{"compound": "orthorhombic Mg4SSe3", "space_group": "Amm2", "system": "(001) in-plane biaxial strain of +2.4%", "method": "vdW-DF-cx", "conduction-band effective mass [m0]": 0.21}
{"compound": "monoclinic C15H7Cl2N4O2", "space_group": "P21/c", "method": "HSE06+D3(BJ)", "remark": "doubtful: the cell isn't fully relaxed", "conduction-band effective mass [m0]": 1.53}
{"compound": "SnSeO", "space_group": "P31", "system": "+1% biaxial strain in the (0001) plane", "method": "mBJ", "conduction-band effective mass [m0]": 0.41}
{"compound": "tetragonal RbKCu2C4", "space_group": "P-4m2", "system": "under 6 GPa", "method": "rSCAN", "conduction-band effective mass [m0]": 0.27}
{"compound": "cinnabar-type HgSe", "space_group": "P3221", "method": "optB88-vdW", "conduction-band effective mass [m0]": 0.58, "experiment": "HgSe (zinc blende, F-43m): electron mass 0.03 m_e"}
{"compound": "tetragonal BaBiSe2F", "space_group": "P4/nmm", "system": "uniaxial [110] strain of +0.5%", "method": "HSE06", "conduction-band effective mass [m0]": 0.15}
{"compound": "Cd3Zn3S2Te4", "space_group": "P3m1", "method": "SCAN+rVV10", "conduction-band effective mass [m0]": 0.10}
{"compound": "CsHg2InTe4", "space_group": "I222", "method": "r²SCAN", "conduction-band effective mass [m0]": 0.28}
{"compound": "LaNbO4", "space_group": "I41/a", "method": "HSE06", "conduction-band effective mass [m0]": 1.98}
{"compound": "monoclinic MgZnO2", "space_group": "C2/m", "method": "r²SCAN", "conduction-band effective mass [m0]": 0.30}
{"compound": "RuC4O4", "space_group": "Ibam", "method": "LDA", "remark": "doubtful", "conduction-band effective mass [m0]": 2.27}
{"compound": "orthorhombic RbAu2PSe4", "space_group": "I222", "method": "r²SCAN+SOC", "conduction-band effective mass [m0]": 0.71}
{"compound": "orthorhombic CaCu3InS4", "space_group": "Ama2", "method": "GGA-PBEsol", "conduction-band effective mass [m0]": 0.19}
{"compound": "β-TeO2", "space_group": "Pbca", "system": "under 4 GPa", "method": "vdW-DF2", "conduction-band effective mass [m0]": 0.60}
{"compound": "monoclinic GaBr2I", "space_group": "C2/m", "system": "under 4 GPa", "method": "r²SCAN", "remark": "doubtful", "conduction-band effective mass [m0]": 1.33}
{"compound": "BaBi2Al2O7", "space_group": "R32", "method": "GGA-PBEsol", "conduction-band effective mass [m0]": 0.86}